First-principles data

formula & space group & method & density [g/cm3] & E_compound − E_competing phases [meV per atom] & cohesive energy of the solid [eV/atom] \\
\hline
K₂SiS₄ & C2/c & r²SCAN & 2.00 & 23 & 3.69 \\
NaAg5Si3O9 & P21/c & r²SCAN & 5.28 & 31 & 4.78 \\